DFT results

crystal	space group	case	theory	remark	result
orthorhombic Si2CN4 (silicon carbodiimide nitride)	Aea2, no. 41	Mo substituting for C	r²SCAN with HSE06 band edges	less sure for a partly filled d or f shell; the host's gap may be too narrow	trap level E_t − E_v (-2/-1) 4.09 eV; trap depth E_c − E_t (-2/-1) 1.68 eV
cubic C (carbon)	Fd-3m, no. 227	complex of a substitutional Be dopant and a substitutional B dopant, energetically preferred configuration in each charge state	DFT-r2SCAN	-	trap level E_t − E_v (-1/0) 0.41 eV; dε(0/-1)/dP, referenced to the VBM -1 meV/GPa; pressure coefficient of the energy separation from the (0/-1) level up to the CBM 7 meV/GPa
cuprite cuprous oxide	-	H at an interstitial site, total spin moment of 0 μB in the +1 charge state and 1 μB in the 0 charge state, with a metastable structure in the 0 charge state	HISS	this method missed its lab check	trap level E_t − E_v (0/+1) 1.77 eV; trap depth E_c − E_t (0/+1) 1.08 eV
t-hafnium oxide	-	Ca substituting for Hf	DD-RSH-CAM	-	trap level E_t − E_v (-2/0) 2.24 eV; trap depth E_c − E_t (-2/0) 5.11 eV
rutile MgF2	P42/mnm	Au on Mg's site	r²SCAN with HSE06 band edges	spin-orbit coupling matters here, and is left out; less sure for a partly filled d or f shell; an unsure finite-size correction; the host's gap may be too narrow; this method missed its lab check	trap level E_t − E_v (-3/-1) 8.17 eV; trap depth E_c − E_t (-3/-1) 1.30 eV
wurtzite aluminum nitride	P63mc, no. 186	complex of H at an interstitial site and B substituting for Al, total magnetic moment 0 μB for q = +1 and 1 μB for q = 0	DFT-r2SCAN	one charge is never the lowest (negative U); this method missed its lab check	trap level E_t − E_v (0/+1) 3.72 eV; trap depth E_c − E_t (0/+1) 1.19 eV
GaAl3P4	P-43m	C on Ga's site, an ordered alloy	DFT-HSE06	this method missed its lab check	trap level E_t − E_v (-1/+1) 1.74 eV; trap depth E_c − E_t (-1/+1) 0.56 eV
ZrSiO4	I41/amd	interstitial Ag	DFT-HSE06	a lower state may be missing; the carriers may be the host's own; less sure for a partly filled d or f shell; the host's gap may be too narrow; this method missed its lab check	trap level E_t − E_v (+1/+2) 1.27 eV; trap depth E_c − E_t (+1/+2) 5.19 eV; trap level E_t − E_v (-1/+1) 5.32 eV; trap depth E_c − E_t (-1/+1) 1.14 eV
tetragonal PbTiO3	P4mm	N on O's site, on the 2c site with 2 Ti neighbours at a mean 1.97 Å	r²SCAN with HSE06 band edges	a charge may not be stable; an unsure finite-size correction; the host's gap is unsure; this method missed its lab check	trap level E_t − E_v (+3/+5) 0.26 eV; trap depth E_c − E_t (+3/+5) 2.80 eV
β-Ga2O3	C2/m	N on O's site next to a vacancy of O, on the O site with 3 Ga neighbours at a mean 1.91 Å and the O site with 4 Ga neighbours at a mean 2.01 Å, net spin 1 μB at charge 0 and 0 μB at charge -1, in a metastable form at charge -1	DFT-HSE06	one charge is never the lowest (negative U)	trap level E_t − E_v (-1/0) 3.31 eV; trap depth E_c − E_t (-1/0) 0.90 eV
α-Al2O3	R-3c	Ca on Al's site next to Si on Al's site, in its lowest form at each charge	DD-r²SCAN	its two charges lie on unlike sites or axes; not checked against measurements	trap level E_t − E_v (-2/0) 8.73 eV; dε(0/-2)/dP, referenced to the VBM 41 meV/GPa; pressure coefficient of the energy separation from the (0/-2) level up to the CBM 9 meV/GPa
wurtzite ZnO	P63mc	Na on Zn's site next to Na on Zn's site, in its lowest form at each charge	DFT-HSE06	the pair may not be bound; not checked against measurements	trap level E_t − E_v (-2/-1) 1.09 eV; dε(-1/-2)/dP, referenced to the VBM -9 meV/GPa; pressure coefficient of the energy separation from the (-1/-2) level up to the CBM 25 meV/GPa
substitutional Nb on the N site (Nb_N) in freestanding monolayer h-BN	-	-	r²SCAN+rVV10 with spin–orbit coupling	the same atoms are lower as another defect; such values missed their lab check	trap level E_t − E_v (0/+1) 1.20 eV; defect level ε(+1/0) with respect to the vacuum level -4.84 eV; trap level E_t − E_v (-1/0) 3.74 eV; defect level ε(0/-1) with respect to the vacuum level -2.30 eV
orthorhombic ordered Mg0.5Zn0.5O	Pmc21, no. 26	N substituting for O, ordered alloy structure, 2a position with a local environment of 2 Mg and 2 Zn, site–neighbour distances averaging 1.98 Å	DFT-HSE06	the host's gap may be too narrow; not checked against measurements	trap level E_t − E_v (0/+3) 0.95 eV; trap depth E_c − E_t (0/+3) 2.91 eV; trap level E_t − E_v (-1/0) 2.35 eV; trap depth E_c − E_t (-1/0) 1.51 eV
cubic scandium oxide	Ia-3, no. 206	Nb substituting for Sc, at the 8a Wyckoff position with 6 O nearest neighbours, average distance 2.12 Å	DD-RSH-CAM	less sure for a partly filled d or f shell; the host's gap may be too wide	trap level E_t − E_v (+1/+2) 4.24 eV; trap depth E_c − E_t (+1/+2) 3.03 eV; trap level E_t − E_v (0/+1) 5.24 eV; trap depth E_c − E_t (0/+1) 2.03 eV; trap level E_t − E_v (-1/0) 5.90 eV; trap depth E_c − E_t (-1/0) 1.38 eV
diamond cubic silicon	-	complex of vanadium at an interstitial site and a substitutional Au dopant, energetically preferred configuration in each charge state	DFT-r2SCAN	the spin is unsure	trap level E_t − E_v (-1/0) 0.59 eV; dε(0/-1)/dP, referenced to the VBM -4 meV/GPa; pressure coefficient of the energy separation from the (0/-1) level up to the CBM -13 meV/GPa
monoclinic arsenic triselenide	P21/c, no. 14	Re substituting for As, 4e position, CN = 3 (Se), average neighbour distance 2.43 Å	DFT-HSE06	a lower state may be missing; spin-orbit coupling matters here, and is left out; less sure for a partly filled d or f shell	trap level E_t − E_v (0/+1) 0.76 eV; trap depth E_c − E_t (0/+1) 1.28 eV; trap level E_t − E_v (-1/0) 1.31 eV; trap depth E_c − E_t (-1/0) 0.73 eV
4H-silicon carbide	-	complex of H at an interstitial site and a missing C atom, at the k site of C, total magnetic moment 0 μ_B for q = +1 and 1 μ_B for q = 0	DFT-r2SCAN	this method missed its lab check	trap level E_t − E_v (0/+1) 1.54 eV; trap depth E_c − E_t (0/+1) 1.07 eV
rocksalt magnesium oxide	-	Nb substituting for Mg, total magnetic moment 0 μB for q = +3 and 1 μB for q = +2	DFT-r2SCAN	this method missed its lab check	trap level E_t − E_v (+2/+3) 1.98 eV; trap depth E_c − E_t (+2/+3) 3.71 eV
cubic ordered Ga0.75Al0.25P	P-43m, no. 215	Be substituting for Ga, alloy with ordered site occupancies	r²SCAN with HSE06 band edges + a hydrogenic model with r²SCAN's band mass	this method missed its lab check	trap level E_t − E_v (-1/0) 0.08 eV; trap depth E_c − E_t (-1/0) 2.21 eV
zincblende gallium phosphide	F-43m, no. 216	Li substituting for Ga	DFT-HSE06	may be too deep	trap level E_t − E_v (-2/-1) 0.53 eV; trap depth E_c − E_t (-2/-1) 1.73 eV
As substituting for Se in free-standing monolayer 1T-HfSe2	-	-	DFT-HSE06	such values missed their lab check	trap level E_t − E_v (-1/+1) 0.30 eV; trap depth E_c − E_t (-1/+1) 1.06 eV; defect level ε(+1/-1) with respect to the vacuum level -5.84 eV
zincblende aluminum antimonide	-	Cd substituting for Al	DD-RSH-CAM	spin-orbit coupling matters here, and is left out; may be too deep; not converged with the cell's size; this method missed its lab check	trap level E_t − E_v (-1/0) 0.35 eV; trap depth E_c − E_t (-1/0) 1.44 eV
rutile titanium dioxide	P42/mnm, no. 136	missing Ti atom, total spin moment of 0 μB in the -2 charge state and 1 μB in the -3 charge state, with a metastable structure in the -3 charge state	DFT-r2SCAN	one charge is never the lowest (negative U); one charge would lose its carrier to a band; depends on the cell's size; this method missed its lab check	trap level E_t − E_v (-3/-2) 2.29 eV; trap depth E_c − E_t (-3/-2) -0.08 eV